Computed values

rhombohedral NbV2MoSe6 (R3) by SCAN (remark: doubtful) => density of states within about 0.2 eV of the Fermi level 0.289 states/eV per atom, spin polarisation near the Fermi level 7.24 %, largest spin moment on one atom 2.097 μB
trigonal ZrSSe (P3m1), -2.4% strain applied along the [11-20] axis by optB88-vdW => energy relative to the unstrained cell 5.341 meV/atom, uniaxial stress, positive in tension -2.992 GPa
orthorhombic ThTiB4 (Cmmm) by r²SCAN => calculated band gap 0.00 eV
trigonal Hg2SeTe (P3m1) by PBEsol => volume 31.0 Å³ per atom
monoclinic HfPtS4 (P2/m), +3% strain applied along the [100] axis by PBE+D3(BJ) => lattice constant a 5.802 Å, lattice constant b 3.581 Å, lattice constant c 5.843 Å, density 6.870 g/cm³, mean distance to the nearest neighbour 2.443 Å, shortest distance from Pt to its first shell of neighbours 2.416 Å
monoclinic BaLaBiH8 (C2) by PBEsol => volume 13.7 Å³ per atom
hexagonal TaAl5 (P6322) by PET-MAD-S 1.6 (machine-learned potential) => volume 15.9 Å³ per atom
tetragonal K2TaBiS6 (P4/mmm), same cell size and shape as K2TaNbS6 by PBE => calculated band gap 0.00 eV
rhombohedral MnZrO3 (R3c) by PBE => formation energy -2.54 eV per atom
hexagonal Sc2Zn2CP2 (P-6m2), (0001)-plane biaxial strain: -2.4% by PW91 => calculated band gap 0.00 eV
tetragonal LiNb4O5F (P4/mmm) by r²SCAN => density of states within about 0.4 eV of the Fermi level 0.203 states/eV per atom
SnSSe, 2D slab, under an in-plane biaxial strain of +3% by LDA (remark: doubtful) => ionization potential 6.71 eV